DFT results

δ-AuSn by DFT (PBEsol) → density of states within about 0.2 eV of the Fermi energy 0.328 states/eV per atom, Fermi-surface average of v_F 11.53 10⁵ m/s
CsCl-type LaIn by DFT (PBEsol) → density of states within about 0.2 eV of the Fermi energy 0.574 states/eV per atom, Fermi-surface average of v_F 3.282 10⁵ m/s
Sc2GaSb (Cmcm), -1.2% uniaxial strain along [001] by DFT (r2SCAN) → density of states within about 0.2 eV of the Fermi energy 0.430 states/eV per atom, E(ε) − E(0) 1.091 meV atom⁻¹, stress along the uniaxial loading direction (positive for tension) -1.217 GPa
body-centered cubic P by HSE12s → density of states within about 0.2 eV of the Fermi energy 0.398 states/eV per atom, Fermi-surface average of v_F 18.66 10⁵ m/s
W4Ru5Al (P4/mmm), on the lattice of Ta4Ru5Al by DFT (r2SCAN) → density of states within about 0.2 eV of the Fermi energy 1.053 states/eV per atom
UPd5Al2 (I4/mmm) by HISS → density of states within about 0.2 eV of the Fermi energy 0.202 states/eV per atom, spin polarisation in the vicinity of the Fermi level 0.84 %, maximum site-projected spin moment 1.922 μ_B
Pd2Co3Ni2 (R3m) by DFT (r2SCAN) → density of states within about 0.2 eV of the Fermi energy 1.041 states/eV per atom, spin polarisation in the vicinity of the Fermi level -72.82 %, maximum site-projected spin moment 2.060 μ_B
Nb5CN4 (R-3m), at 5 GPa by DFT (r2SCAN) → density of states within about 0.2 eV of the Fermi energy 0.395 states/eV per atom
Ga2Al2N3P (R3m) by hybrid DFT (HSE06) → density of states within about 0.2 eV of the Fermi energy 0.054 states/eV per atom
Sc2AgGa2 (P4/mbm) by optB88-vdW → density of states within about 0.2 eV of the Fermi energy 0.685 states/eV per atom
A15 V3Al, +1.5% biaxial strain in the (001) plane by WC → density of states within about 0.2 eV of the Fermi energy 1.667 states/eV per atom
Zr2WTi2C5 (R3m), -1% uniaxial strain along [0001] by DFT (PBEsol) → density of states within about 0.2 eV of the Fermi energy 0.275 states/eV per atom, E(ε) − E(0) 1.546 meV atom⁻¹, stress along the uniaxial loading direction (positive for tension) -4.146 GPa
Ti3In5 (Cmmm) by r2SCAN+SOC → density of states within about 0.2 eV of the Fermi energy 0.593 states/eV per atom
VTaSiC3 (P3m1), +0.5% uniaxial strain along [1-100] by DFT (PBEsol) → density of states within about 0.2 eV of the Fermi energy 0.460 states/eV per atom, E(ε) − E(0) 0.235 meV atom⁻¹, stress along the uniaxial loading direction (positive for tension) 1.412 GPa
YRu2Li3 (P6/mmm) by DFT (r2SCAN) → density of states within about 0.2 eV of the Fermi energy 0.516 states/eV per atom, spin polarisation in the vicinity of the Fermi level -6.70 %, maximum site-projected spin moment 0.657 μ_B
ordered Zr0.5Ti0.5Se2 (P2/m) by vdW-DF3-opt2 → density of states within about 0.2 eV of the Fermi energy 0.223 states/eV per atom